Simulation summary

Ga₂IrCoFe₂Ti₂ (No. 115) by DFT-r2SCAN => magnitude of ms(Co) with SOC 0.31 μ_B
PaScRa₂O₆ (No. 225) by DFT-r2SCAN => O NQR frequency ν_NQR (highest line) 0.155 MHz